DFT results

LAK on r2SCAN geometries predicts that a Zn atom (bonded to 4 O; 3.85 Å from the defect) at interstitial H (charge -1; as H on metal; nearest metals Zn at 1.6 Å, In at 2.0 Å, Zn at 3.2 Å, Zn at 3.3 Å and In at 3.7 Å) in amorphous InGaZnO4 of low density (5.53 g/cm³) (remark: such values missed their lab check; a learned potential made the glass; usually not the lowest form at this charge) has a C_Q (e²qQ/h) of ⁶⁷Zn of -33.2 MHz.